Q: What does optB88-vdW give for the gallium antimonide GaSb?
A: The volume is 30.4 Å³ per atom.

Task: estimate the RPBE result for the (110) face of tetragonal rutile SnO<sub>2</sub> (10.1 Å slab).
Answer: electron affinity 6.22 eV
In the lab, SnO2 (P42/mnm) shows an electron affinity of 4.45 eV.

Q: What does PBE give for HgMg<sub>5</sub>S<sub>4</sub>Se<sub>2</sub> (#8)?
A: The volume is 24.9 Å³ per atom.

Q: What does HSE06 give for neutral Mg<sub>Ti</sub> in a sheet of magnesium titanium oxide MgTiO<sub>3</sub> (supercell of 30 atoms)?
A: The calculated widest gap near the Fermi level is 3.237 eV, the calculated gap between filled and empty levels is 0.172 eV, the net spin moment of the cell is 2 μB and the largest spin moment on one atom is 0.313 μB.